PET-MAD-S 1.6 (machine-learned potential) predicts that ordered W₀.₆₂₅Mo₀.₃₇₅ (P-4m2, No. 115) has a ΔHf of 0.2 eV per atom.
PET-OMat-S (machine-learned potential) gives Ni₂V₂CaBaSb₄ (C222, No. 21) a ΔHf of -0.4 eV per atom.
DFT (PBEsol) gives Ni₂Mn₃ (P4/mmm, No. 123) (remark: doubtful) a ΔHf of 0.1 eV per atom.
DFT (PBEsol) gives ZnNiPdSr (R3m, No. 160) a ΔHf of -0.3 eV per atom.
DFT (PBEsol) predicts that Zn₃Cd₂BeTe₆ (P3m1, No. 156) has a ΔHf of -0.3 eV per atom.
hybrid DFT (HSE06) predicts that full-Heusler Fe₂MnGe (remark: doubtful) has a ΔHf of 0.3 eV per atom.
MACE-MPA-0 (machine-learned potential) predicts that Au₂SiSb (R3m, No. 160) has a ΔHf of 0.1 eV per atom.
MACE-MPA-0 (machine-learned potential) gives HfRb₂Cl₆ (R-3, No. 148) a ΔHf of -2.1 eV per atom.
RPA@PBEsol predicts that B2 RuV (Pm-3m, No. 221) (remark: doubtful: it includes the strain energy of another functional's geometry) has a ΔHf of -0.3 eV per atom.
r2SCAN+rVV10 predicts that Mo2RuNi (Cmmm) (remark: doubtful: it includes the strain energy of another functional's geometry) has a ΔHf of 0.1 eV per atom.
optB88-vdW predicts that Ti6Nb3NiPd2 (Cmmm) (remark: doubtful: it includes the strain energy of another functional's geometry) has a ΔHf of -0.3 eV per atom.
DFT (LDA) predicts that InGa2Al3P6 (P3m1) has a ΔHf of -0.5 eV per atom.
optPBE-vdW gives BaO₂ (Fm-3m, No. 225) (remark: doubtful: a missing or small moment may come from starting with too little spin, or none) a ΔHf of -1.4 eV per atom. In experiments on BaO2 (I4/mmm), the formation enthalpy is -634 kJ/mol (298 K).
DFT (PBEsol) gives AuAg₂K₃Cl₆ (C2/m, No. 12) a ΔHf of -1.1 eV per atom.
hybrid DFT (HSE06) predicts that VRb₂F₄ (I4/mmm, No. 139) has a ΔHf of -3.0 eV per atom.
r2SCAN+rVV10 predicts that AlInCu₂Ni₂Ti₂ (P-4m2, No. 115) has a ΔHf of -0.4 eV per atom.
DFT (LDA) predicts that MoSi2-type Au2Al (I4/mmm) has a ΔHf of -0.4 eV per atom. As measured, Au2Al (phase not stated) has a formation enthalpy of -25 kcal/mol, or -0.361 eV/atom (298 K).
PET-OMat-S (machine-learned potential) predicts that BiCaBa₃Te₂Br (Immm, No. 71) has a ΔHf of -1.6 eV per atom.
optB88-vdW gives AlAg₂BS₄ (I-4, No. 82) (remark: doubtful: it includes the strain energy of another functional's geometry) a ΔHf of -0.7 eV per atom.
PET-MAD-S 1.6+D3(BJ) (machine-learned potential) predicts that CuFrS (Cmcm, No. 63) has a ΔHf of -0.8 eV per atom.
DFT (PBEsol) gives RbNa2Sc3S6 (Cm) a ΔHf of -1.7 eV per atom.
MACE-MPA-0 (machine-learned potential) predicts that HgPtW (P4/nmm, No. 129) has a ΔHf of 0.0 eV per atom.
r2SCAN-L gives Pb₆LaCa (Fm-3m, No. 225) (remark: doubtful: it includes the strain energy of another functional's geometry) a ΔHf of -0.4 eV per atom.
DFT (PBEsol) gives Cs2RbKF4 (P2/m) a ΔHf of -2.7 eV per atom.
DFT (r2SCAN) gives MgBa₃O (Pm-3m, No. 221) a ΔHf of -1.1 eV per atom.
DFT (r2SCAN) gives ThCr2Si2-type Ru₂BaAs₂ a ΔHf of -0.8 eV per atom.
DFT (r2SCAN) gives LaAg4In (F-43m) a ΔHf of -0.3 eV per atom.
DFT (LDA) predicts that Cu2AlBSe4 (I-4) has a ΔHf of -0.4 eV per atom.
hybrid DFT (HSE06) gives cinnabar (HgS) (P3221) (remark: doubtful: it includes the strain energy of another functional's geometry) a ΔHf of -0.2 eV per atom. When HgS (P3221) is measured, the formation enthalpy is -58.16 kJ/mol (298 K, red form).
TPSS predicts that Hf3ZrN (Pm-3m) has a ΔHf of -0.8 eV per atom.
r2SCAN-L predicts that Fr2RhF5 (P4/mmm) (remark: doubtful: it includes the strain energy of another functional's geometry) has a ΔHf of -2.4 eV per atom.
DFT (PBEsol) gives AuIr₂La₂ (Immm, No. 71) a ΔHf of -0.6 eV per atom.